amorphous SiO2 with 4.1 OH per nm², bis(ethylcyclopentadienyl)ruthenium adsorbed on a full inhibitor layer of (dimethylamino)dimethyl(octyl)silane (bound by SiMe2(nOct)(NMe2) + H* → SiC10H23* + C2H7N; 2.8 per nm²), 1.45 nm² cell / transition-state theory on optB88-vdW//r2SCAN+rVV10 (remark: not checked against measurements; one patch of a glass that a learned potential made; the slab has a lower form; with estimated vibrations) / Arrhenius activation energy of molecular desorption at 250 °C 1.32 eV / log10(k<sub>des</sub>/s⁻¹) for molecular desorption at 150 °C 2.5 / log10(k<sub>des</sub>/s⁻¹) for molecular desorption at 250 °C 5.5 / log10(k<sub>des</sub>/s⁻¹) for molecular desorption at 350 °C 7.6
bare (100) face of TiN, reaction MoCl5 → MoCl4* + Cl* at a full inhibitor layer of ethanethiol (bound by EtSH → C2H5S* + ½ H2; 5.0 per nm²), less one molecule per cell,, 1.78 nm² supercell / rev-vdW-DF2//r2SCAN+rVV10 (remark: not checked against measurements; from a constrained structure, not a true saddle) / TS energy relative to separated reactants -2.25 eV / activation barrier relative to the adsorbed state 0.79 eV / ΔE<sub>TS</sub>, inhibited minus uninhibited surface, each at its best site 2.58 eV